First-principles data

Within r2SCAN+rVV10, the etch step (*Si)(*SiH)2Si• + NF3(g) → (*Si)(*SiH)2SiF + NF2(g) (the dangling bond taking F from NF3) on Si(110), with one H on each top Si atom (1.25 nm² cell) (remark: its k-points omit Γ, so the gap may be too wide) is found to have a highest occupied level of the slab (before the step, relative to vacuum) of -5.07 eV, a lowest unoccupied level of the slab (before the step, relative to vacuum) of -3.87 eV and a highest occupied level of the slab (after the step, with any gaseous product gone, relative to vacuum) of -5.45 eV. The etch step (*O)SiF3 + NF3(g) → *ONF2 + SiF4(g) (NF3 breaking the last Si-O back bond; once the site has reacted with 1 HF) on amorphous SiO2 with 4.1 F per nm² (at the Si that starts bonded to F at 1.56, F at 1.57, F at 1.57 and O at 1.61 Å, whose 1.61 Å bond breaks, 1.45 nm² cell) was studied in r2SCAN+rVV10 (remark: one edge is a state of the slab's back; one patch of a glass that a learned potential made; one site of one small amorphous model; the surface is metastable, as it has a lower form), where its highest occupied level of the slab (before the step, relative to vacuum) equals -8.87 eV, its lowest unoccupied level of the slab (before the step, relative to vacuum) equals -2.41 eV and its highest occupied level of the slab (after the step, with any gaseous product gone, relative to vacuum) equals -8.50 eV. The reaction O-H* + SiMe(NMe2)3 → O-SiMe(NMe2)2* + HNMe2 (first ligand exchange) on hydroxylated α-Al2O3(0001), with 15.3 bridging OH per nm² (simulation box cross-sectional area: 1.37 nm2) was studied in r2SCAN+rVV10, where its highest occupied level of the slab (before the step, relative to vacuum) equals -5.57 eV, its lowest unoccupied level of the slab (before the step, relative to vacuum) equals -0.60 eV and its change in the cell's outward dipole (at the transition state, from the surface before the step) equals -0.31 e Å.